Ti2NbV2Fe in C2/m, -1.5% biaxial strain in the (100) plane / HSE06 (remark: doubtful: the average over energy may be far from the value at the Fermi level itself, and can even change the other way) / DOS near EF (about ±0.2 eV): 0.460 states/eV per atom